{"formula": "C₆H₁₆Cu₂N₂O₁₂", "sg": "P1̄, #2", "case": "under an applied pressure of 0.5 GPa", "xc": "r2SCAN+D3(BJ)", "lowest q = 0 optical phonon frequency ν_opt (minus sign if imaginary) [cm-1]": 58.45}
{"formula": "ZnSnN₂", "sg": "R3m, #160", "xc": "PET-MAD-S 1.6 (machine-learned potential)", "lowest q = 0 optical phonon frequency ν_opt (minus sign if imaginary) [cm-1]": 97.14}